Simulation summary

BeTi6Sb2 in P-62m, No. 189
functional: r2SCAN
density of states at the Fermi level: 0.59 per eV per atom

BiYTeO6 in P-31c, No. 163
functional: r2SCAN
shear modulus: 59.8 GPa
E: 155 GPa
Poisson coefficient: 0.30
ρ_calc: 6.74 g/cm³
bulk modulus: 119 GPa
universal anisotropy index A^U: 0.67

GaRh2SrSi in P4/nmm, No. 129
functional: r2SCAN
real relative permittivity (n² − k²) at 633 nm: -6.1
Im(ε) at 633 nm: 14

C28H36O2S4Si2 in P-1, No. 2
functional: r2SCAN+rVV10
conduction-band effective mass: 0.92 mₑ

Sc5SbAs4 in I4/m
functional: r2SCAN
real relative permittivity (n² − k²) at 633 nm: 8.8
Im(ε) at 633 nm: 15

CoMn2Ti2S8 in C2/m
functional: r2SCAN+SOC
spin magnetisation: 0.46 T

Rb3SrNp2O9 in P3m1
functional: r2SCAN+U
number of 2p electrons per oxygen atom in filled states: 4.7
O 2p-band center vs. VBM (occupied states): -1.74 eV

AlNbAu2 in P4/mmm, No. 123
functional: r2SCAN
bare conduction-electron plasma energy Ep: 6.23 eV
minimum Drude plasma frequency over polarization directions: 5.17 eV
lowest plasmon energy: 13.25 eV
solar energy absorption of an opaque layer: 40 %
T_lum (film thickness 10 nm): 23 %
spectral width of the indefinite-permittivity range: 0.00 eV

Ga3Pd2Sc2 in C2/m, No. 12
functional: r2SCAN
orbital-resolved DOS at EF for Sc 3d (eV⁻¹ per Sc atom): 0.99
orbital-resolved DOS at EF for Pd 4d (eV⁻¹ per Pd atom): 0.21
orbital-resolved DOS at EF for Ga 4s (eV⁻¹ per Ga atom): 0.038
orbital-resolved DOS at EF for Ga 4p (eV⁻¹ per Ga atom): 0.39

RuKRbO4 in P21/m, No. 11
functional: r2SCAN
total magnetic moment per atom: 0.00 μB/atom

Al2ZnHf3 in P4/mmm, No. 123
functional: r2SCAN
zinc electric field gradient (Vzz): -4.01 ×10²¹ V/m²
asymmetry parameter of the electric field gradient at Zn: 0.00
Zn quadrupolar coupling constant CQ (absolute value): 11.8 MHz
highest nuclear quadrupole resonance frequency of zinc: 3.54 MHz
aluminum electric field gradient (Vzz): -2.55 ×10²¹ V/m²
asymmetry parameter of the electric field gradient at Al: 0.00

Eu2H2ICl in P4mm, No. 99
functional: r2SCAN
spontaneous magnetization: 1.23 T

SnPbTeO6 in P-31c, No. 163
functional: r2SCAN
oxygen electric field gradient (Vzz): 10.2 ×10²¹ V/m²
asymmetry parameter of the electric field gradient at O: 0.89
O quadrupolar coupling constant CQ (absolute value): 6.29 MHz
highest nuclear quadrupole resonance frequency of oxygen: 1.69 MHz

Au5Cu6Pt in Immm, No. 71
functional: r2SCAN
bare conduction-electron plasma energy Ep: 6.90 eV
minimum Drude plasma frequency over polarization directions: 6.33 eV
localized surface plasmon resonance quality factor −ε1/ε2 at 633 nm: 0.89
solar energy absorption of an opaque layer: 28 %
T_lum (film thickness 10 nm): 34 %
spectral width of the indefinite-permittivity range: 0.00 eV

SnFe3Nb2 in P63/mmc, No. 194
functional: r2SCAN
remark: metallic, and in good metals electrons carry most of the heat
Pugh ratio (K/G): 2.24
P-wave velocity VP: 5.40 km/s
transverse sound velocity: 2.86 km/s
mean sound velocity vm: 3.19 km/s
Debye temperature θD: 384 K
minimum lattice contribution to the thermal conductivity: 1.0 W/m-K

GdKCl4 in P-1, No. 2, 155Gd Mössbauer effect
functional: r2SCAN+rVV10
Gd IS (vs. SmPd3 source): 0.57 mm/s
e²qQ for Gd: -4.32 mm/s
gadolinium electric field gradient (Vzz): -9.81 ×10²¹ V/m²
asymmetry parameter of the electric field gradient at Gd: 0.79

Ba4GeN4 in P-1, No. 2
functional: r2SCAN
formation energy: -0.65 eV atom⁻¹

GaIn3Ca2 in Pmm2, No. 25
functional: r2SCAN
formation energy: -0.49 eV atom⁻¹

SnRhCa2O6 in P21/c, No. 14
functional: r2SCAN
number of 2p electrons per oxygen atom in filled states: 5.1
O 2p-band center vs. VBM (occupied states): -3.08 eV

Na2K4TeO6 in P21/c, No. 14
functional: r2SCAN
⟨q_Bader⟩(K): 0.82 e
⟨q_Bader⟩(Na): 0.86 e
⟨q_Bader⟩(Te): 3.27 e
⟨q_Bader⟩(O): -1.38 e

SmPS in Pnma, No. 62
functional: HSE06
remark: 4f levels left out
computed electronic band gap: 0.84 eV

Na3MoBr8 in C222
functional: r2SCAN+U+rVV10
molybdenum site moment: 1.57 Bohr magnetons

Zn2Ti in Fd-3m, No. 227
functional: r2SCAN
density of states at the Fermi level: 0.41 per eV per atom

Zn10YCa in Pmmm, No. 47
functional: r2SCAN
⟨q_Bader⟩(Ca): 1.36 e
⟨q_Bader⟩(Y): 1.64 e
⟨q_Bader⟩(Zn): -0.30 e